{"formula": "TlSbGe2N4", "sg": "I-4, tetragonal", "xc": "PBEsol", "density of states within about 0.2 eV of the Fermi energy [states/eV per atom]": 0.434}
{"formula": "AuO2", "sg": "Cmcm, orthorhombic", "case": "on the lattice of CuO2", "xc": "PBE+D3(BJ)", "density of states within about 0.2 eV of the Fermi energy [states/eV per atom]": 0.518}